First-principles data

AlLi4BO2N2 in Pmmn; r2SCAN meta-GGA; volume: 10.3 Å³/atom
GaHf3N5 in Cmcm; r2SCAN meta-GGA; volume: 11.3 Å³/atom
Ga2Ir2Mn in P-3m1; r2SCAN meta-GGA; volume: 15.7 Å³/atom
SiP2ON4 in P21, spin-unpolarized; r²SCAN+rVV10; volume: 10.7 Å³/atom